K2Hg2(SO3)Cl4 (P21/m) was studied in r2SCAN, where its V_zz(S) equals -2.82 ×10²¹ V/m², its EFG asymmetry parameter η at the S site equals 0.26, its size of the S NMR quadrupolar coupling C_Q equals 4.74 MHz and its position of the highest-frequency peak in the sulfur NQR spectrum equals 2.40 MHz.